[binary-encounter-Bethe (BEB) theory on Hartree-Fock orbitals with an ωB97M-V threshold] gaseous In(hfac), name: (hexafluoroacetylacetonato)indium (remark: not checked against measurements): 70 eV total electron ionisation (EI) cross-section = 17.5 Å², 100 eV total electron ionisation (EI) cross-section = 18.6 Å², 200 eV total electron ionisation (EI) cross-section = 16.8 Å², 500 eV total electron ionisation (EI) cross-section = 11.1 Å², 1000 eV total electron ionisation (EI) cross-section = 7.05 Å²
[binary-encounter-Bethe (BEB) theory on Hartree-Fock orbitals with an ωB97M-V threshold] gaseous PO(OMe)2, name: dimethoxooxophosphorus (remark: not checked against measurements): 70 eV total electron ionisation (EI) cross-section = 11.6 Å², 100 eV total electron ionisation (EI) cross-section = 11.8 Å², 200 eV total electron ionisation (EI) cross-section = 9.93 Å², 500 eV total electron ionisation (EI) cross-section = 6.08 Å², 1000 eV total electron ionisation (EI) cross-section = 3.75 Å²
[binary-encounter-Bethe (BEB) theory on Hartree-Fock orbitals with an ωB97M-V threshold] gaseous [InI3]2, name: indium triiodide dimer (remark: not checked against measurements): 70 eV total electron ionisation (EI) cross-section = 35.3 Å², 100 eV total electron ionisation (EI) cross-section = 32.7 Å², 200 eV total electron ionisation (EI) cross-section = 24.4 Å², 500 eV total electron ionisation (EI) cross-section = 13.9 Å², 1000 eV total electron ionisation (EI) cross-section = 8.32 Å²
[binary-encounter-Bethe (BEB) theory on Hartree-Fock orbitals with an ωB97M-V threshold] gaseous HfPh(OMe)3, name: trimethoxo(phenyl)hafnium (remark: not checked against measurements; Hartree-Fock's electronic state may differ from DFT's): 70 eV total electron ionisation (EI) cross-section = 29.2 Å², 100 eV total electron ionisation (EI) cross-section = 28.8 Å², 200 eV total electron ionisation (EI) cross-section = 23.4 Å², 500 eV total electron ionisation (EI) cross-section = 14.0 Å², 1000 eV total electron ionisation (EI) cross-section = 8.52 Å²
[binary-encounter-Bethe (BEB) theory on Hartree-Fock orbitals with an ωB97M-V threshold] gaseous PhCF3, name: trifluoromethylbenzene (remark: not checked against measurements): 70 eV total electron ionisation (EI) cross-section = 15.0 Å², 100 eV total electron ionisation (EI) cross-section = 15.3 Å², 200 eV total electron ionisation (EI) cross-section = 13.0 Å², 500 eV total electron ionisation (EI) cross-section = 8.06 Å², 1000 eV total electron ionisation (EI) cross-section = 5.01 Å²
[binary-encounter-Bethe (BEB) theory on Hartree-Fock orbitals with an ωB97M-V threshold] gaseous CoCl(NH2), name: amidochlorocobalt (remark: not checked against measurements; Hartree-Fock's electronic state may differ from DFT's): 70 eV total electron ionisation (EI) cross-section = 8.60 Å², 100 eV total electron ionisation (EI) cross-section = 8.51 Å², 200 eV total electron ionisation (EI) cross-section = 7.07 Å², 500 eV total electron ionisation (EI) cross-section = 4.40 Å², 1000 eV total electron ionisation (EI) cross-section = 2.76 Å²
[binary-encounter-Bethe (BEB) theory on Hartree-Fock orbitals with an ωB97M-V threshold] gaseous Hf(OMe)4(CO), name: carbonyltetramethoxohafnium (remark: not checked against measurements; Hartree-Fock's electronic state may differ from DFT's): 70 eV total electron ionisation (EI) cross-section = 23.7 Å², 100 eV total electron ionisation (EI) cross-section = 23.9 Å², 200 eV total electron ionisation (EI) cross-section = 19.9 Å², 500 eV total electron ionisation (EI) cross-section = 12.1 Å², 1000 eV total electron ionisation (EI) cross-section = 7.47 Å²
[binary-encounter-Bethe (BEB) theory on Hartree-Fock orbitals with an ωB97M-V threshold] gaseous WF4Cl, name: chlorotetrafluorotungsten (remark: not checked against measurements; Hartree-Fock's electronic state may differ from DFT's): 70 eV total electron ionisation (EI) cross-section = 9.15 Å², 100 eV total electron ionisation (EI) cross-section = 9.71 Å², 200 eV total electron ionisation (EI) cross-section = 8.76 Å², 500 eV total electron ionisation (EI) cross-section = 5.71 Å², 1000 eV total electron ionisation (EI) cross-section = 3.62 Å²
[binary-encounter-Bethe (BEB) theory on Hartree-Fock orbitals with an ωB97M-V threshold] gaseous Ta(NtBu)Cl3, name: (tert-butylimido)trichlorotantalum (remark: not checked against measurements; Hartree-Fock's electronic state may differ from DFT's): 70 eV total electron ionisation (EI) cross-section = 24.8 Å², 100 eV total electron ionisation (EI) cross-section = 24.2 Å², 200 eV total electron ionisation (EI) cross-section = 19.1 Å², 500 eV total electron ionisation (EI) cross-section = 11.2 Å², 1000 eV total electron ionisation (EI) cross-section = 6.77 Å²
[binary-encounter-Bethe (BEB) theory on Hartree-Fock orbitals with an ωB97M-V threshold] gaseous InClI2, name: chlorodiiodoindium (remark: not checked against measurements): 70 eV total electron ionisation (EI) cross-section = 16.3 Å², 100 eV total electron ionisation (EI) cross-section = 15.2 Å², 200 eV total electron ionisation (EI) cross-section = 11.6 Å², 500 eV total electron ionisation (EI) cross-section = 6.64 Å², 1000 eV total electron ionisation (EI) cross-section = 4.01 Å²
[binary-encounter-Bethe (BEB) theory on Hartree-Fock orbitals with an ωB97M-V threshold] gaseous Bi(SH)3, name: tris(sulfanyl)bismuth (remark: not checked against measurements): 70 eV total electron ionisation (EI) cross-section = 16.4 Å², 100 eV total electron ionisation (EI) cross-section = 15.2 Å², 200 eV total electron ionisation (EI) cross-section = 11.2 Å², 500 eV total electron ionisation (EI) cross-section = 6.17 Å², 1000 eV total electron ionisation (EI) cross-section = 3.64 Å²
[binary-encounter-Bethe (BEB) theory on Hartree-Fock orbitals with an ωB97M-V threshold] gaseous FeI(CO)2, name: dicarbonyliodoiron (remark: not checked against measurements; Hartree-Fock's electronic state may differ from DFT's): 70 eV total electron ionisation (EI) cross-section = 12.9 Å², 100 eV total electron ionisation (EI) cross-section = 12.6 Å², 200 eV total electron ionisation (EI) cross-section = 10.3 Å², 500 eV total electron ionisation (EI) cross-section = 6.33 Å², 1000 eV total electron ionisation (EI) cross-section = 3.93 Å²